Calculated properties

alpha-tungsten carbide (biaxial ε∥ = -4.5%, (0001) plane) was studied in DFT-PBE, where its density of states within about 0.2 eV of the Fermi level equals 0.132 states/eV per atom, its energy relative to the unstrained cell equals 129.6 meV/atom and its mean in-plane stress, positive in tension equals -47.55 GPa.
ZnNi2Nb (P4/mmm) was studied in DFT-PBE, where its density of states within about 0.2 eV of the Fermi level equals 0.598 states/eV per atom and its mean Fermi velocity equals 4.056 10⁵ m/s.
L11 PdPt (biaxial ε∥ = -2%, (0001) plane) was studied in DFT-PBE, where its density of states within about 0.2 eV of the Fermi level equals 1.853 states/eV per atom, its mean Fermi velocity equals 3.425 10⁵ m/s, its energy relative to the unstrained cell equals 13.77 meV/atom and its mean in-plane stress, positive in tension equals -7.855 GPa.
Within SCAN, Al2NiPt (P21) (remark: doubtful) is found to have a density of states within about 0.2 eV of the Fermi level of 0.191 states/eV per atom.
Within DFT-r2SCAN, Nb3Ta3Al2 (Pmm2) (on the lattice of Nb3Mo3Al2) is found to have a density of states within about 0.2 eV of the Fermi level of 1.285 states/eV per atom.
Sn2GeGa5 (P3m1) (at the lattice parameters of Sn2GeSi5) was studied in DFT-r2SCAN, where its density of states within about 0.2 eV of the Fermi level equals 0.456 states/eV per atom.
Zn4LaLiGe4 (P4mm) (at the lattice parameters of LiLaAu4Ge4) was studied in DFT-r2SCAN, where its density of states within about 0.2 eV of the Fermi level equals 0.187 states/eV per atom.
NbW (Imma) was studied in DFT-PBE, where its density of states within about 0.2 eV of the Fermi level equals 0.616 states/eV per atom, its mean Fermi velocity equals 6.610 10⁵ m/s, its Drude plasma energy (mean over directions) equals 7.128 eV and its resistivity times mean free path, ρλ (mean over directions) equals 7.746 10⁻¹⁶ Ω m².
TaSiC2 (R3m) (-2.4% strain along [1-100], no Poisson relaxation) was studied in rVV10, where its density of states within about 0.2 eV of the Fermi level equals 0.398 states/eV per atom and its mean Fermi velocity equals 3.576 10⁵ m/s.
CoFeVGe (F-43m) (-0.75% uniaxial deformation along [111]) was studied in DFT-PBE, where its density of states within about 0.2 eV of the Fermi level equals 0.501 states/eV per atom, its mean Fermi velocity equals 1.930 10⁵ m/s, its spin polarisation near the Fermi level equals 83.34 %, its largest spin moment on one atom equals 1.078 μB, its energy relative to the unstrained cell equals 0.662 meV/atom and its uniaxial stress, positive in tension equals -2.179 GPa.
BiInAg6 (Pmm2) was studied in DFT-PBEsol, where its density of states within about 0.2 eV of the Fermi level equals 0.311 states/eV per atom.
Within DFT-PBE, ordered Si0.5Sn0.5 (Pm-3m) (remark: doubtful) is found to have a density of states within about 0.2 eV of the Fermi level of 0.533 states/eV per atom.